First-principles data

Task: estimate the HSE06 result for Si on Hf's site next to Zr on Hf's site in monoclinic HfO2 (P21/c) (charge -1, spin 1/2, about C1 symmetry, nucleus: Hf with 7 O at 2.03 to 2.24 Å, 3.46 Å from the atom with the most spin) (remark: the isotropic part lacks core polarization).
Answer: principal component of A(¹⁷⁷Hf) with the smallest absolute value 14.2 MHz, ¹⁷⁷Hf principal hyperfine coupling constant (middle by magnitude) 14.5 MHz and principal component of A(¹⁷⁷Hf) with the largest absolute value 17.2 MHz

Task: estimate the HSE06 result for a defect pair of an Al dopant on a Zr site and a W dopant on a Hf site (AlZr–WHf) in HZO (Pc, no. 7) (polar orthorhombic phase, Hf and Zr in alternate (001) planes, charge -3, spin 1, about C1 symmetry, nucleus: Hf with 7 O at 2.07 to 2.22 Å, 3.31 Å from the atom with the most spin) (remark: hardly checked against measurements for such a metal; the isotropic part lacks core polarization).
Answer: principal component of A(¹⁷⁷Hf) with the smallest absolute value 4.23 MHz, ¹⁷⁷Hf principal hyperfine coupling constant (middle by magnitude) 4.89 MHz and principal component of A(¹⁷⁷Hf) with the largest absolute value 5.83 MHz